First-principles data

We ran DFT (LDA) on NbRu2Al (space group P4/mmm) and found that its density of states within about 0.2 eV of the Fermi energy is 0.320 states/eV per atom and its average vF is 4.450 10⁵ m/s. When tetragonal Cu₂BaP₂ (space group P4/nmm) is calculated with DFT-PBEsol, the atomic volume is 17.5 Å³ per atom.